Simulation summary

1. monoclinic IrSb₂(0 1 0) surface (P2₁/c, no. 14): r²SCAN surface energy γ 1.18 J/m²
2. rock-salt GaN (Fm-3m), (331) surface: r²SCAN surface energy γ 1.24 J/m²
3. tetragonal Ca₂As(1 0 0) surface (I4/mmm, no. 139): r²SCAN surface energy γ 0.69 J/m²
4. triclinic Ti₂Ta₃W(2 1 1̄) surface (P1̄, no. 2): r²SCAN surface energy γ 2.51 J/m²